Simulation summary

| Formula | Space group | Case | Theory | Remark | EA [eV] |
|---|---|---|---|---|---|
| In$_{3}$AlSb$_{4}$ | P3m1 | (11$\bar{2}$0) facet, 11.3 Å film | HSE03 | - | 3.71 |
| LaRuSbO$_{6}$ | P312 | (11$\bar{2}$0) facet, 5.3 Å film | N12 | - | 5.35 |
| CsBC$_{2}$F$_{8}$ | P2$_{1}$/m | (010) facet, 3.8 Å film | AM05 | - | 0.34 |
| Sr$_{2}$ZnPBi | P2$_{1}$/m | (010) facet, 4.5 Å film | PBEsol+D3(BJ) | - | 2.95 |
| CdHg2Zn2S5 | R3m | (11-20) surface, 4.0 Å film | PBEsol+D3(BJ) | - | 3.64 |
| ZrSnS4 | C2/c | sheet, 2 layers | rev-vdW-DF2 | - | 5.96 |
| Ga3B2NP4 | R3m | (11-20) surface, 3.4 Å film | PBEsol | - | 3.94 |
| scandium(III) telluride | P2$_{1}$/m | (010) facet, 4.1 Å film | HSE06 | - | 4.02 |
| CuNbO$_{3}$ | P$\bar{1}$ | (010) facet, 13.5 Å film | HSE06 | - | 3.75 |
| U2N2Te | I4/mmm | (101) surface, 7.3 Å film | HSE06 | doubtful | 1.79 |
| MoSSe | Pmma | two-dimensional structure, 1 layer | HSE06+D3 | - | 3.87 |
| barium zincate | Pna2$_{1}$ | (100) facet, 6.3 Å film | r2SCAN+D3(BJ) | - | 1.01 |
| Cs2GeCl5Br | I4mm | (100) surface, 7.3 Å film | r2SCAN | - | 4.47 |
| Ag$_{2}$CdSiSeTe$_{3}$ | Cm | (010) facet, 13.1 Å film | HISS+SOC | - | 4.17 |
| HgGaSbTe | R3m | (11-20) surface, 11.1 Å film | PBEsol | - | 4.10 |
| RbGaP | C2/m | (010) facet, 7.9 Å film | rMS-RPBEl | - | 1.30 |
| Cd$_{3}$HgS$_{3}$Se | Cm | (010) facet, 4.2 Å film | HSE06 | - | 3.56 |
| Ga$_{2}$TeS | - | two-dimensional structure | PBEsol | - | 4.18 |
| BeHgZnS$_{3}$ | Imm2 | (100) facet, 5.6 Å film | HSE06 | - | 3.74 |
| KYO$_{2}$ | P6$_{3}$/mmc | (11$\bar{2}$0) facet, 3.4 Å film | PBEsol | - | 1.33 |
| Sc$_{3}$AuO$_{6}$ | P$\bar{1}$ | (100) facet, 6.4 Å film | HSE06 | - | 2.92 |
| PtBiSe | P2$_{1}$3 | (001) facet, 6.4 Å film | HISS | - | 4.33 |
| HgGeS | - | (11-20) film, about 9 Å thick, with Pb for the outermost Ge | SOGGA | - | 3.52 |
| Ba$_{2}$BiNbO$_{6}$ | C2/m | (010) facet, 6.0 Å film | PBEsol | - | 2.32 |
| Cu2GeSe2Te | Imm2 | (010) surface, 11.9 Å film | mBEEF | - | 4.59 |
| BaCaPb | P4/nmm | (101) facet, 17.8 Å film | r2SCAN+rVV10 | - | 3.83 |
| AsSe$_{2}$ | C2 | two-dimensional structure, 2 layers | TASK | doubtful | 3.11 |
| Ta2VO6 | P42/mnm | (100) surface, 7.1 Å film | r2SCAN | not the ground state | 4.61 |
| ZrBrCl | P2$_{1}$/m | two-dimensional structure, 2 layers | HSE06+D3 | - | 3.80 |
| YScAl$_{2}$N$_{4}$ | R3m | (11$\bar{2}$0) facet, 7.8 Å film | HISS | - | 1.79 |
| Mg$_{2}$Cd$_{3}$S$_{5}$ | Imm2 | (100) facet, 8.1 Å film | r2SCAN | - | 3.73 |
| YBiV$_{2}$O$_{8}$ | I$\bar{4}$m2 | (100) facet, 7.2 Å film | r2SCAN+rVV10 | - | 4.05 |